Computed values

With RPBE, we obtain for carbon interstitial at the 40.5° asymmetric Σ23 grain boundary (5 -14 3)/(-5 -13 6) in body-centered cubic molybdenum (number 43 of 82 candidate sites, most stable first, ranked by a machine-learned force field, solute areal density 0.66 nm⁻²) (remark: not checked against measurements) a segregation energy E_seg, referenced to the lowest-energy site in bulk Mo (negative means segregation is favorable) of -1.08 eV.